{"compound": "trigonal zirconium titanium sulfide ZrTiS4", "space_group": "P-3m1, trigonal", "system": "-2.4% biaxial strain in the (0001) plane", "method": "MACE-MPA-0+D3(BJ) (machine-learned potential)", "remark": "without LO-TO splitting", "top zone-centre optical mode [1/cm]": 364}